Calculations on a B2 NdZn(110)/trigonal Ge2Sb2Te5(0001) stack with r2SCAN+rVV10 (remark: this method failed a lab check: work of separation) yield a work of separation per unit area of 1.81 J/m².
Calculations on P63/mmc NiSb(10-11) on P4/nmm AgLaOS(102) with r2SCAN+rVV10 (remark: this method failed a lab check: work of separation) yield a work of separation per unit area of 1.54 J/m².
Calculations on Pm-3m ScPt3(111) on Fm-3m Al(111) with r2SCAN+rVV10 yield a work of separation per unit area of 4.31 J/m², a minimum interfacial distance of 2.56 Å and a contact potential difference V_CPD of 0.808 eV.
With r2SCAN+rVV10, we obtain for an orthorhombic YGe3(010)/cubic Ir(100) stack, coincidence cell 2 a work of separation per unit area of 5.30 J/m², a minimum interfacial distance of 2.50 Å and a contact potential difference V_CPD of -0.545 eV.
Calculations on a monoclinic Sr2B2O5(101)/orthorhombic YAlO3(001) stack, coincidence cell 3 with r2SCAN+rVV10 yield a work of separation per unit area of 1.21 J/m², a minimum interfacial distance of 1.52 Å and an interface dipole Δ of -3.56 eV.
With r2SCAN+rVV10, we obtain for a layered hexagonal MgMoN2(10-12)/cubic Ge(100) stack a work of separation per unit area of 1.40 J/m², a minimum interfacial distance of 1.84 Å and an interface dipole Δ of 0.228 eV.
With r2SCAN+rVV10, we obtain for a monoclinic SrBiO3(011)/SiC(111)A [F-43m] stack, coincidence cell 3 a work of separation per unit area of 4.86 J/m², a minimum interfacial distance of 1.62 Å and an interface dipole Δ of -0.620 eV.
Calculations on a β-Ta2N(10-10)/MgCu2-type YNi2(100) stack with r2SCAN+rVV10 yield a work of separation per unit area of 4.23 J/m², a minimum interfacial distance of 2.45 Å and a contact potential difference V_CPD of 0.217 eV.